Compound	Symmetry	Functional	V/N [Å³ per atom]
rubidium tin molybdenum fluoride RbSn$_{2}$MoF$_{8}$	P$\bar{1}$	r2SCAN+U	17.6